First-principles data

Calculations on LaTi2Zn9 [R-3m] with r2SCAN yield a states at the Fermi level per eV per atom of its element (La 5d) of 0.57, a states at the Fermi level per eV per atom of its element (La 4f) of 0.076, a states at the Fermi level per eV per atom of its element (Ti 3d) of 0.98 and a states at the Fermi level per eV per atom of its element (Zn 3d) of 0.008. Calculations on Y4SbAs2 [Cmcm] with r²SCAN+rVV10 yield a states at the Fermi level of 0.55 per eV per atom. Calculations on CoIrAl2 [P4/mmm] with r2SCAN yield a resistivity times mean free path along worst axis of 32.6 ×10⁻¹⁶ Ω m². With r²SCAN+U, we obtain for TlZn2PuCl8 [R-3] a site moments (Pu) of 4.73 μB. Calculations on NaLiMgCl4 [Imma] with r2SCAN yield an electron density of states mass of 0.43 m_e, an effective density of conduction states at 300 K of 7e+18 per cm³, a distance to the next conduction band of 0.68 eV, a hole mass of 3.3 m_e, a hole density of states mass of 8.7 m_e and an effective density of valence states at 300 K of 6.4e+20 per cm³. With r2SCAN, we obtain for Hf4Ta2Ga3C3 [C2/c] a states at the Fermi level per eV per atom of its element (Hf 5d) of 0.43, a states at the Fermi level per eV per atom of its element (Ta 5d) of 0.52, a states at the Fermi level per eV per atom of its element (Ga 4s) of 0.014, a states at the Fermi level per eV per atom of its element (Ga 4p) of 0.13 and a states at the Fermi level per eV per atom of its element (C 2p) of 0.036. Calculations on Ba2SrAu2 [P4/mbm] with r2SCAN yield a bulk modulus of 27 GPa. Calculations on protactinium tetraiodide [C2/c] with r²SCAN+rVV10 yield a net magnetic moment of 0.0 μB per atom. Calculations on Nb2CrMn [P4/mmm] with r2SCAN yield a mean Bader charge (Nb) of 0.53 e, a mean Bader charge (Cr) of -0.34 e and a mean Bader charge (Mn) of -0.73 e. Calculations on SrMgAuGa2 [Imm2] with r2SCAN yield an elastic constant (C44) of 35.8 GPa, an elastic constant (C55) of 33.6 GPa and an elastic constant (C66) of 28.7 GPa. With r²SCAN+rVV10, we obtain for C16H15NO4 [P-1] a mean Bader basin volume (C) of 9.4 Å³, a mean Bader basin volume (H) of 5.9 Å³, a mean Bader basin volume (O) of 15.5 Å³ and a mean Bader basin volume (N) of 14.2 Å³. Calculations on Sc2Mg3Cu4 [P-3m1] with r2SCAN yield an electrons per atom (filled shells, Sc 3d) of 2.1, a band centre from the Fermi level (filled shells, Sc 3d) of -1.73 eV, an electrons per atom (filled shells, Cu 3d) of 9.8 and a band centre from the Fermi level (filled shells, Cu 3d) of -3.20 eV. With r²SCAN+rVV10, we obtain for C6H8N2O2 [P-1] a mean Bader basin volume (C) of 7.6 Å³, a mean Bader basin volume (H) of 5.1 Å³, a mean Bader basin volume (O) of 17.8 Å³ and a mean Bader basin volume (N) of 13.6 Å³. With r²SCAN+rVV10, we obtain for CaCeCuSe3 [Cmcm] an energy above hull of 38 meV/atom, a cohesive energy of 4.85 eV/atom and a density of 5.45 g/cm³. With r2SCAN, we obtain for Ca4SiAs [P4/mmm] a states at the Fermi level per eV per atom of its element (Ca 3d) of 0.52, a states at the Fermi level per eV per atom of its element (Si 3p) of 0.072, a states at the Fermi level per eV per atom of its element (As 4s) of 0.005 and a states at the Fermi level per eV per atom of its element (As 4p) of 0.028. Calculations on Sc2Hf3TaN6 [C2/m] with r2SCAN yield a states at Fermi level with spin-orbit coupling of 0.25 per eV per atom and a cohesive energy with spin-orbit coupling of 7.10 eV/atom.